Calculated properties

Calculations on the (110) facet of Sc$_{3}$PdO in #63 (9.5 Å film) with r2SCAN yield a mean distance to the nearest neighbour of 2.285 Å, a distance between the film's outermost nuclei of 8.393 Å and a shortest distance between two atoms of 2.112 Å.